Calculated properties

* α-AlF3(01-12) at its fivefold site, ligand transfer F* + CCl4 → Cl* + CFCl3, which hands Cl to a top Al atom (originally bonded to 5 F), 1.92 nm² cell: r2SCAN+rVV10 (remark: not checked against measurements; the ligand ends on another atom) reaction energy (from the separated reactants to the separated products) 0.09 eV, desorption energy of the gaseous product 0.30 eV
* HN(CH3)2 formation on Al/Ru-terminated RuAl(110) via Al(N(CH3)2) + H → Al + HN(CH3)2 (all species adsorbed): rev-vdW-DF2 (remark: this method puts whole depositions too far uphill) reaction energy (each species adsorbed separately) 0.37 eV
* SiH2I2(a) → SiH2I(a) + I(a) on Ti5Si3(0001)-Si/Ti: r2SCAN+rVV10//rev-vdW-DF2 (remark: not checked against measurements; run without spin, with rev-vdW-DF2's change with spin added; the program warned about an electronic state; an adsorbate has partly split) reaction energy (each species adsorbed separately) -1.91 eV
* CH2CCH(a) → CHCCH(a) + H(a) on HfN(100)-Hf/N: rev-vdW-DF2 (remark: not checked against measurements) reaction energy (each species adsorbed separately) 0.26 eV
* non-crystalline La2O3, reaction La-O + H2 → La-H + H-O of one molecule with one La-O bond, at one 2.39 Å bond selected for low transition-state and product energies, attacked La coordinated by 6 O, leaving O by 3 La, La–O–La angles of 105° and 106° to the breaking bond: PBE0-D3(BJ) on r2SCAN+rVV10 geometries (remark: the same calculation in r2SCAN+rVV10 missed its lab check on reaction energies; a learned potential made the glass; other bonds change too; the search is unsure in glasses with a metal; the attacked bond doesn't fully break) reaction energy (from the free gas and the empty glass, negative if favourable) -1.05 eV
* the reaction H2O* → OH* + H* on Mo(321) precovered with 3.0 (CH3)3CN per nm², 1.67 nm² cell: rev-vdW-DF2 (remark: not checked against measurements; the layer rearranges into a lower form than its reference; the layer has a lower arrangement that the search missed; the search may have missed a lower arrangement of the layer) reaction energy (each species adsorbed separately) -1.73 eV
* surface reaction Al(iPr-amd)(CH3)2(a) → Al(CH3)2(a) + iPr-amd(a) on a slab of Al-terminated NiAl(100), iPr-amd: N,N'-diisopropylacetamidinate: rev-vdW-DF2 (remark: this method puts whole depositions too far uphill) reaction energy (each species adsorbed separately) -0.44 eV
* splitting of surface-bound NO into adsorbed nitrogen and oxygen atoms on Ir(100): rev-vdW-DF2 (remark: not checked against measurements) reaction energy (each species adsorbed separately) -0.66 eV
* the reaction Al(N(CH3)2)2(Me-amd)* → Al(N(CH3)2)(Me-amd)* + N(CH3)2* on Al-terminated Ni2Al3(10-11), Me-amd: N,N'-dimethylacetamidinate: r2SCAN+rVV10//rev-vdW-DF2 (remark: this method puts whole depositions too far uphill) reaction energy (each species adsorbed separately) -0.30 eV
* non-crystalline La2Hf2O7, reaction Hf-O + H2 → Hf-H + H-O of one molecule with one Hf-O bond, at one 2.15 Å bond picked for a low transition state and for a low product, with the attacked Hf bonded to 6 O, and the leaving O to 2 Hf and 2 La at angles of 90°, 123° and 126° to the bond: r2SCAN on r2SCAN+rVV10 geometries (remark: the same calculation in r2SCAN+rVV10 missed its lab check on reaction energies; a learned potential made the glass; other bonds change too; the search is unsure in glasses with a metal; the energy may include a settling of the glass) reaction energy (from the free gas and the empty glass, negative if favourable) 0.12 eV
* InN(10-10) clean surface, reaction SiH4(g) → SiH3* + H* (dissociative adsorption; SiH3 goes to the In atom and H to the N atom) at two top atoms that face each other across a trough (bare In and bare N), in-plane supercell area 1.61 nm²: RPBE//r2SCAN+rVV10 (remark: not checked against measurements; other bonds change too; the product isn't quite the equation's) reaction energy (from the separated reactants to the product) -0.41 eV
* H-terminated Si(100)-(2×1) (one H per dimer atom), etch step (*Si)2(*SiH)Si(NH2) + HCl(g) → (*Si)2SiCl(NH2) + *SiH2 (HCl breaking the Si-Si dimer bond), A_cell = 1.18 nm²: HSE06-D3(BJ)//r2SCAN+rVV10 with a ωB97M-V cluster correction (remark: not checked against measurements) reaction energy (from the separated reactants to the product) -1.15 eV
* SiBr2I(a) → SiBr2(a) + I(a) on the Si-terminated (110) face of Mo5Si3: r2SCAN+rVV10//rev-vdW-DF2 (remark: not checked against measurements) reaction energy (each species adsorbed separately) -1.27 eV
* reaction Zr(CH3)Cp2* → ZrCp2* + CH3* on Al-terminated D023-ZrAl3(110): RPBE//rev-vdW-DF2 (remark: this method puts whole depositions too far uphill) reaction energy (each species adsorbed separately) 0.08 eV
* reaction Ru(acac)2(CO)2* → Ru(CH3C(O)CHC(CH2)O)(acac)(CO)2* + H* on Ru(10-11), acac: acetylacetonate: rev-vdW-DF2 (remark: this method puts whole depositions too far uphill) reaction energy (each species adsorbed separately) -0.89 eV
* amorphous Zn2SiO4, reaction Zn-O + HF → Zn-F + H-O of one molecule with one Zn-O bond, at one 2.03 Å bond picked for a low product, with the attacked Zn bonded to 4 O, and the leaving O to 1 Si and 2 Zn at angles of 91° and 139° to the bond: r2SCAN+rVV10 (remark: this method missed its lab check on reaction energies; a learned potential made the glass; other bonds change too; the search is unsure in glasses with a metal; the molecule splits at another bond first; the attacked bond doesn't fully break) reaction energy (from the free gas and the empty glass, negative if favourable) -1.76 eV